Calculated properties

With vdW-DF2, we obtain for a neutral vacant Cu site in AgCu2Al2 (space group P4/mbm) (simulation box of 40 atoms) a DOS within ~0.4 eV of EF of 0.265 states/eV per atom. Calculations on Mo2Ni11PdZn2 (space group I4/mmm) with r²SCAN yield a DOS within ~0.4 eV of EF of 0.714 states/eV per atom and a MoPd6Zn–MoNi6Zn mixing energy (P4/mmm endmembers as reference) of 46.51 meV per atom.